First-principles data

formula & case & method & remark & closest C···W contact, C of the molecule to W of the surface [angstrom] & vertical distance of the precursor's Mo above the undisturbed layer's highest heavy atom [angstrom] & net Bader charge of the adsorbed molecule [e] \\
\hline
bare (110) face of tungsten & tricarbonyl(cycloheptatriene)molybdenum adsorbed on a full inhibitor layer of trimethoxy(propyl)silane (bound by Si(nPr)(OMe)3 → SiC5H13O2* + CH2O* + ½ H2; 2.0 per nm²), less one molecule per cell,, simulation cell cross-section 1.48 nm² & r2SCAN+rVV10 & the adsorbed molecule has taken so much charge that it has all but reacted; the reference layer relaxed to a lower form & 2.10 & -2.8 & -3.52 \\